Simulation summary

A vacancy of La in hexagonal La2O3 (space group P-3m1) (charge -2, spin 1/2, about Cs symmetry, nucleus: O with 1 O at 2.41 Å and 6 La at 2.73 to 2.87 Å, with the most spin) was studied in PBEsol on HSE06 geometries (remark: this charge is never the stable one; the state is in doubt), where its isotropic ¹⁷O hyperfine coupling a equals -32.5 MHz, its axial ¹⁷O hyperfine coupling b (A∥ = a + 2b) equals -76.0 MHz, its quadrupole coupling eQVzz/h of ¹⁷O equals -8.36 MHz and its net spin on the atom (in its Voronoi cell) equals 0.523 electrons.

Within r2SCAN+rVV10, O-deficient, Ca-doped monoclinic HfO₂ (P21/c), 3.12% of cation sites holding Ca and 1.56% of O sites empty for charge neutrality (clamped to the polar phase's (111) plane at 0% biaxial strain, in its own lowest orientation, one quasi-random Hf31CaO63 cell) (remark: the monoclinic phase is strongly distorted) is found to have an effective coordination number of Ca of 5.7, a mean bond length of Ca of 2.280 Å, an effective coordination number of Hf of 6.2, a mean bond length of Hf of 2.110 Å, an effective coordination number of O of 3.2 and a mean bond length of O of 2.116 Å.

Within rev-vdW-DF2, the formation of 2 CH₂* from C₂H₄* on the Ru/Si termination of CsCl-type RuSi(110) is found to have a C-C distance in the transition state (breaking bond) of 2.13 Å, a magnitude of the transition state's imaginary frequency (rigid slab) of 515 cm-1, a net Bader charge on the adsorbate in the transition state of -0.95 e and a zero-point correction to the forward barrier of -0.11 eV.

Within HSE06 + Boltzmann transport with a constant relaxation time, La₂PBr₂ (space group #164) (r2SCAN structure) (remark: the same calculation in r2SCAN missed its lab check on Hall coefficients for a constant mean free path; without dispersion, so weakly bound layers or chains may lie too far apart; so anisotropic that a polycrystal's value can lie far from the mean; numerically unsure, as it hardly conducts in one direction) is found to have an ordinary weak-field Hall coefficient at 295 K (negative if electron-like) (field along a) of -7.55 ×10⁻¹⁰ m³/C, an ordinary weak-field Hall coefficient at 295 K (negative if electron-like) (field along c) of -7.55 ×10⁻¹⁰ m³/C and an ordinary weak-field Hall coefficient at 295 K (negative if electron-like) (averaged over directions) of -7.55 ×10⁻¹⁰ m³/C.

Within r2SCAN+rVV10, wurtzite AlN alloyed with Ca and Si at 16.7% and 16.7% of the cation sites, respectively (stress-free, one quasi-random Al32Ca8Si8N48 cell, uniform polarization reversal through the layered hexagonal structure) is found to have a mean travel of the anions relative to the cations of 1.181 Å and an effective charge of an anion over its travel of -3.00 e.

Within r2SCAN on r2SCAN+rVV10 geometries, a surface O atom (bonded to H and Hf, and to Zr of the adsorbate; donating an H bond to O; level with the adsorbate-free surface's top heavy atom) beside intact adsorbed ZrCp(NMe2)3 on amorphous HfO₂ surface with OH at an areal density of 6.7 nm⁻² (coverage 0.84 per nm²) (remark: one small patch, and a learned potential made the glass; a bond of the surface opens) is found to have a Bader charge of O (ground state) of -1.33 e and a Bader charge of O (with the core hole, counting its charge) of -0.91 e.

The reaction Si-O + H2 → Si-H + H-O of one molecule with one Si-O bond in Si₃₂P₄O₇₄ model of phosphosilicate glass with one phosphorus atom per eight silicon atoms (at one 1.63 Å bond picked for a low transition state, with the attacked Si bonded to 4 O, and the leaving O to 2 Si at an angle of 132° to the bond) was studied in PBE0-D3(BJ) on r2SCAN+rVV10 geometries (remark: barely checked against measurements; the glass is a bond-switching model; probably about 0.2 eV too low, to judge by coupled cluster on molecules), where its transition-state energy (relative to the free gas and the empty glass) equals 2.09 eV and its activation barrier (from the molecule's lowest state beside the bond) equals 2.24 eV.

Within HISS, Re replacing Ga (Re(Ga)) in ZB gallium arsenide (net spin 1 μB at charge +1 and 0 μB at charge 0) is found to have a mass-weighted displacement ΔQ between the charge states (+1/0) of 1.07 amu^½ Å and a largest displacement of an atom between the charge states (+1/0) of 0.04 Å.

the surface step cyclo[CH(SiH₂)CHCHCHCH]* → (Cp)* + SiH₂* on the Si-terminated C54-TiSi₂(111) surface was studied in optB88-vdW//rev-vdW-DF2 (remark: not checked against measurements; the surface itself rearranges), where its reaction energy (each species adsorbed separately) equals -0.37 eV.

dissociative ionization of gaseous IrF₄ into IrF₃ + F⁺ + 2 e⁻ by electron impact was studied in r2SCAN-D4//ωB97X-D3(BJ) (remark: not checked against measurements), where its thermochemical threshold energy at 0 K equals 21.81 eV.

the perovskite compound SrTiO₃ ((111) film clamped to the lattice of BaSnO3, space group Cc, pseudocubic axes a ≤ b ≤ c) was studied in DFT-PBEsol (remark: the same calculation in PBEsol on the r2SCAN+rVV10 structure missed its lab check), where its optical permittivity along a equals 5.20, its optical permittivity along b equals 5.30 and its optical permittivity along c equals 5.31.

Within binary-encounter-Bethe (BEB) theory on Hartree-Fock orbitals with an ωB97M-V threshold, gaseous HfCp2Cl (name: chlorobis(cyclopentadienyl)hafnium) (remark: not checked against measurements; Hartree-Fock's electronic state may differ from DFT's) is found to have a total electron-impact ionization cross section at 8 eV of 0.515 Å², a total electron-impact ionization cross section at 10 eV of 1.31 Å², a total electron-impact ionization cross section at 12 eV of 3.04 Å², a total electron-impact ionization cross section at 15 eV of 6.16 Å², a total electron-impact ionization cross section at 20 eV of 12.2 Å² and a total electron-impact ionization cross section at 30 eV of 20.8 Å².

the gas-phase DI process e⁻ + SiH(NiPr₂) → 2e⁻ + SiH⁺ + NiPr₂ was studied in B2GP-PLYP-D3(BJ)//ωB97X-D3(BJ) (remark: not checked against measurements), where its thermochemical threshold energy at 0 K equals 11.90 eV.

Si–H bond rupture in aqueous medium with F⁻ as the etching species (SiGe represented by the cluster Si(GeH₃)(SiH₃)(OH)–H) (3 further explicit waters, etchant at 1 mol/L, associative path) was studied in r2SCAN-D4/SMD//B3LYP-D4 (remark: this method missed its lab check; no saddle was found, so a constrained structure stands in for it), where its Gibbs energy of the second transition state relative to the separated reactants (Si-H breaks, 25 °C) equals 72.3 kJ/mol.

Within optB88-vdW//r2SCAN+rVV10, the reaction [CH3O3S]* + Ru(tmm)(CO)3 → [CH3O3S]Ru(tmm)(CO)2* + CO (Ru(tmm)(CO)3 = tricarbonyl(trimethylenemethane)ruthenium) at a full inhibitor layer of methanesulfonic acid (bound by MeSO3H + OH* → CH3SO3* + H2O; 3.4 per nm²), less one molecule per cell, on amorphous SiO2 with 4.1 OH per nm² (1.45 nm² cell) (remark: not checked against measurements; an unconfirmed saddle; one patch of a glass that a learned potential made; the slab has a lower form) is found to have a transition-state energy (relative to the separated reactants) of 0.95 eV and an activation barrier (from the adsorbed state) of 2.01 eV.

Within r2SCAN + 3- and 4-phonon and isotope scattering, wurtzite ZnO (space group P63mc) (remark: not checked against measurements; the longest shear waves are probably too slow) is found to have a mean phonon scattering rate at 300 K (0.5 THz) of 6.0 ns⁻¹ and a mean phonon scattering rate at 300 K (1 THz) of 10 ns⁻¹.